compound & symmetry & system & method & remark & result \\
\hline
wurtzite BeO & P63mc & F on O's site next to interstitial H, in its lowest form at each charge & HSE06 & not checked against measurements & change in formation energy at a hydrostatic volume change of -1.5% (charge 0) 169 meV; change in formation energy at a hydrostatic volume change of +1.5% (charge 0) -168 meV; change in formation energy at -2% biaxial strain in the (001) plane (charge 0) 314 meV; change in formation energy at +2% biaxial strain in the (001) plane (charge 0) -358 meV; change in formation energy at -1% strain under uniaxial stress along [100] in the most favourable orientation (charge 0) 19 meV; change in formation energy at +1% strain under uniaxial stress along [100] in the most favourable orientation (charge 0) -90 meV \\
2H-aluminium nitride & - & defect pair of a missing Al atom and interstitial H (v$_\text{Al}$–H$_\text{i}$), global-minimum configuration found for each charge state & HSE06 & not checked against measurements & change in formation energy at a hydrostatic volume change of -1.5% (charge -2, Fermi level at the valence band top) 82 meV; change in formation energy at a hydrostatic volume change of +1.5% (charge -2, Fermi level at the valence band top) -96 meV; change in formation energy at -2% biaxial strain in the (001) plane (charge -2, Fermi level at the valence band top) 522 meV; change in formation energy at +2% biaxial strain in the (001) plane (charge -2, Fermi level at the valence band top) -683 meV; change in formation energy at -1% strain under uniaxial stress along [100] in the most favourable orientation (charge -2, Fermi level at the valence band top) 105 meV; change in formation energy at +1% strain under uniaxial stress along [100] in the most favourable orientation (charge -2, Fermi level at the valence band top) -127 meV \\
B2 nickel monoaluminide & - & Mo incorporated on the Al sublattice (Mo$_\text{Al}$) & PBEsol & not checked against measurements & change in formation energy at a hydrostatic volume change of -1.5% 71 meV; change in formation energy at a hydrostatic volume change of +1.5% -66 meV; change in formation energy at -2% biaxial strain in the (001) plane 48 meV; change in formation energy at +2% biaxial strain in the (001) plane -76 meV; change in formation energy at -1% strain under uniaxial stress along [100] 9 meV; change in formation energy at +1% strain under uniaxial stress along [100] -10 meV \\
fcc aluminium & - & Sb substitutional (Sb$_\text{Al}$) & PBEsol & this method missed its lab check & change in formation energy at a hydrostatic volume change of -1.5% 97 meV; change in formation energy at a hydrostatic volume change of +1.5% -94 meV; change in formation energy at -2% biaxial strain in the (111) plane 147 meV; change in formation energy at +2% biaxial strain in the (111) plane -135 meV; change in formation energy at -1% strain under uniaxial stress along [100] 19 meV; change in formation energy at +1% strain under uniaxial stress along [100] -18 meV \\
β-gallia & - & Rh incorporated on the Ga sublattice (Rh$_\text{Ga}$), global-minimum configuration found for each charge state & HSE06 & not checked against measurements & change in formation energy at a hydrostatic volume change of -1.5% (charge 0) 36 meV; change in formation energy at a hydrostatic volume change of +1.5% (charge 0) -34 meV; change in formation energy at -2% biaxial strain in the (001) plane (charge 0) 76 meV; change in formation energy at +2% biaxial strain in the (001) plane (charge 0) -85 meV; change in formation energy at -1% strain under uniaxial stress along [100] (charge 0) 8 meV; change in formation energy at +1% strain under uniaxial stress along [100] (charge 0) -7 meV \\
zinc-blende Si$_{0.5}$Ge$_{0.5}$ & - & N incorporated on the Si sublattice (N$_\text{Si}$), chemically ordered alloy, most stable configuration at every charge state & HSE06 & not checked against measurements & change in formation energy at a hydrostatic volume change of -1.5% (charge +1, Fermi level at the valence band top) -176 meV; change in formation energy at a hydrostatic volume change of +1.5% (charge +1, Fermi level at the valence band top) 169 meV; change in formation energy at -2% biaxial strain in the (001) plane in the most favourable orientation (charge +1, Fermi level at the valence band top) -223 meV; change in formation energy at +2% biaxial strain in the (001) plane in the most favourable orientation (charge +1, Fermi level at the valence band top) 447 meV; change in formation energy at -1% strain under uniaxial stress along [110] in the most favourable orientation (charge +1, Fermi level at the valence band top) -2 meV; change in formation energy at +1% strain under uniaxial stress along [110] in the most favourable orientation (charge +1, Fermi level at the valence band top) 111 meV \\
ZB gallium monoarsenide & - & Sn incorporated on the As sublattice (Sn$_\text{As}$), global-minimum configuration found for each charge state & HSE06 & - & change in formation energy at a hydrostatic volume change of -1.5% (charge -1, Fermi level at the valence band top) 88 meV; change in formation energy at a hydrostatic volume change of +1.5% (charge -1, Fermi level at the valence band top) -87 meV; change in formation energy at -2% biaxial strain in the (001) plane in the most favourable orientation (charge -1, Fermi level at the valence band top) 52 meV; change in formation energy at +2% biaxial strain in the (001) plane in the most favourable orientation (charge -1, Fermi level at the valence band top) -274 meV; change in formation energy at -1% strain under uniaxial stress along [110] in the most favourable orientation (charge -1, Fermi level at the valence band top) -26 meV; change in formation energy at +1% strain under uniaxial stress along [110] in the most favourable orientation (charge -1, Fermi level at the valence band top) -67 meV \\
m-hafnium dioxide & - & Ba incorporated on the Hf sublattice (Ba$_\text{Hf}$), global-minimum configuration found for each charge state & HSE06 & not checked against measurements & change in formation energy at a hydrostatic volume change of -1.5% (charge -2, Fermi level at the valence band top) 379 meV; change in formation energy at a hydrostatic volume change of +1.5% (charge -2, Fermi level at the valence band top) -405 meV; change in formation energy at +2% biaxial strain in the (001) plane (charge -2, Fermi level at the valence band top) -850 meV; change in formation energy at -1% strain under uniaxial stress along [100] (charge -2, Fermi level at the valence band top) 188 meV; change in formation energy at +1% strain under uniaxial stress along [100] (charge -2, Fermi level at the valence band top) -203 meV \\
alpha-quartz silicon(IV) oxide & P3$_2$21 & interstitial Cu (Cu$_\text{i}$), global-minimum configuration found for each charge state & HSE06 & the supercell may bias an open shell's anisotropy; not checked against measurements & change in formation energy at a hydrostatic volume change of -1.5% (charge +2, Fermi level at the valence band top) -3 meV; change in formation energy at a hydrostatic volume change of +1.5% (charge +2, Fermi level at the valence band top) 14 meV; change in formation energy at -2% biaxial strain in the (001) plane (charge +2, Fermi level at the valence band top) 40 meV; change in formation energy at +2% biaxial strain in the (001) plane (charge +2, Fermi level at the valence band top) 18 meV; change in formation energy at -1% strain under uniaxial stress along [100] in the most favourable orientation (charge +2, Fermi level at the valence band top) -20 meV; change in formation energy at +1% strain under uniaxial stress along [100] in the most favourable orientation (charge +2, Fermi level at the valence band top) 2 meV \\
baddeleyite (zirconium oxide) & - & defect pair of N incorporated on the O sublattice and interstitial H (N$_\text{O}$–H$_\text{i}$), global-minimum configuration found for each charge state & HSE06 & not checked against measurements & change in formation energy at a hydrostatic volume change of -1.5% (charge 0) 18 meV; change in formation energy at a hydrostatic volume change of +1.5% (charge 0) -32 meV; change in formation energy at -2% biaxial strain in the (001) plane (charge 0) 213 meV; change in formation energy at +2% biaxial strain in the (001) plane (charge 0) -162 meV; change in formation energy at -1% strain under uniaxial stress along [100] (charge 0) 5 meV; change in formation energy at +1% strain under uniaxial stress along [100] (charge 0) -9 meV \\
fcc cobalt metal & - & Pd substitutional (Pd$_\text{Co}$) & RPBE & this method missed its lab check & change in formation energy at a hydrostatic volume change of -1.5% 94 meV; change in formation energy at a hydrostatic volume change of +1.5% -90 meV; change in formation energy at -2% biaxial strain in the (111) plane 196 meV; change in formation energy at +2% biaxial strain in the (111) plane -166 meV; change in formation energy at -1% strain under uniaxial stress along [100] 17 meV; change in formation energy at +1% strain under uniaxial stress along [100] -16 meV \\
alpha-Al2O3 & R-3c & interstitial O next to interstitial O, in its lowest form at each charge & HSE06 & the supercell may bias an open shell's anisotropy; not checked against measurements & change in formation energy at a hydrostatic volume change of -1.5% (charge +2, Fermi level at the valence band top) 562 meV; change in formation energy at a hydrostatic volume change of +1.5% (charge +2, Fermi level at the valence band top) -549 meV; change in formation energy at -2% biaxial strain in the (001) plane (charge +2, Fermi level at the valence band top) 1369 meV; change in formation energy at +2% biaxial strain in the (001) plane (charge +2, Fermi level at the valence band top) -895 meV; change in formation energy at -1% strain under uniaxial stress along [100] in the most favourable orientation (charge +2, Fermi level at the valence band top) 197 meV; change in formation energy at +1% strain under uniaxial stress along [100] in the most favourable orientation (charge +2, Fermi level at the valence band top) -209 meV \\